{"formula": "tetragonal La2RuIrP2O2", "sg": "P-4m2", "case": "neutral phosphorus on the iridium site (P_Ir), relative to the pure elements, supercell of 32 atoms", "xc": "DFT (PBEsol)", "defect formation enthalpy ΔHf [eV]": 2.8}
{"formula": "IrPdSi2", "sg": "Pmc21", "case": "(010) surface, 12.1 Å film", "xc": "vdW-DF", "remark": "doubtful", "vacuum work function [eV]": 4.3}